## Rh3PtGa2 (P2/m), +2% biaxial strain in the (001) plane
TPSS results
electronic density of states near the Fermi level (within about 0.2 eV): 0.721 states/eV per atom

## TaPt3 (Pm-3m)
r2SCAN results
electronic density of states near the Fermi level (within about 0.2 eV): 1.212 states/eV per atom
average Fermi velocity: 2.605 10⁵ m/s

## ordered Sn0.5Ge0.5 (C2/m)
r2SCAN results
electronic density of states near the Fermi level (within about 0.2 eV): 0.015 states/eV per atom

## CaFe2Si2 (I4/mmm), +2% uniaxial strain along [100]
HSE12 results
electronic density of states near the Fermi level (within about 0.2 eV): 0.297 states/eV per atom
DOS spin polarization near E_F: -21.44 %
maximum local spin moment: 3.215 μB

## Zr3PtAl3Ge2 (P-62m)
AM05 results
electronic density of states near the Fermi level (within about 0.2 eV): 0.816 states/eV per atom

## Ba2RuRhSi2 (P-4m2)
r2SCAN results
remark: doubtful: it relaxed to a cell whose proportions differ from the given one's by over 8%
electronic density of states near the Fermi level (within about 0.2 eV): 0.766 states/eV per atom
VRH shear modulus G: 18.28 GPa
Hill Young's modulus E_H: 45.09 GPa
elastic tensor component C11: 116.5 GPa
elastic tensor component C12: 34.20 GPa
elastic tensor component C13: 8.56 GPa

## L12 TiPt3, at 4 GPa
HSE06 results
electronic density of states near the Fermi level (within about 0.2 eV): 0.201 states/eV per atom
average Fermi velocity: 3.802 10⁵ m/s

## NiCuIn4 (P4/mmm), at 3 GPa
TM results
electronic density of states near the Fermi level (within about 0.2 eV): 0.335 states/eV per atom

## HgSnBiSb (I212121)
r2SCAN+SOC results
electronic density of states near the Fermi level (within about 0.2 eV): 0.107 states/eV per atom

## Zr2AlN (R3m)
PBEsol results
electronic density of states near the Fermi level (within about 0.2 eV): 0.418 states/eV per atom
average Fermi velocity: 4.238 10⁵ m/s
intraband plasma frequency ω_p (isotropic average): 3.776 eV
bare in-plane plasma frequency ω_p,ab: 4.080 eV
Drude plasma energy ħω_p along the c axis: 3.081 eV
orientationally averaged ρλ figure of merit: 16.60 10⁻¹⁶ Ω m²

## Ta3FeRh2 (P4/mmm)
LDA results
electronic density of states near the Fermi level (within about 0.2 eV): 0.985 states/eV per atom

## tantalum digermanide (I4/mmm)
r2SCAN results
electronic density of states near the Fermi level (within about 0.2 eV): 0.258 states/eV per atom
average Fermi velocity: 8.467 10⁵ m/s

## RhCd (P213), on the lattice of RhSn
MS-B86bl results
electronic density of states near the Fermi level (within about 0.2 eV): 0.952 states/eV per atom

## Mg2RhAl3 (R-3m)
LAK results
electronic density of states near the Fermi level (within about 0.2 eV): 0.305 states/eV per atom

## Ga2Al2N3P (P3m1), +1.6% biaxial strain in the (0001) plane, other dimensions held
HSE06 results
electronic density of states near the Fermi level (within about 0.2 eV): 0.019 states/eV per atom
strain energy per atom: 7.442 meV per atom
average of the two in-plane principal stresses (tension taken as positive): 5.666 GPa

## face-centered cubic platinum, +0.5% biaxial strain in the (110) plane
WC results
electronic density of states near the Fermi level (within about 0.2 eV): 1.792 states/eV per atom
average Fermi velocity: 4.314 10⁵ m/s
intraband plasma frequency ω_p (isotropic average): 8.761 eV
orientationally averaged ρλ figure of merit: 3.475 10⁻¹⁶ Ω m²
strain energy per atom: 0.846 meV per atom
average of the two in-plane principal stresses (tension taken as positive): 1.719 GPa
expt.: unstrained Pt (Fm-3m): plasma energy 6.6 eV (300 K, infrared Drude fit)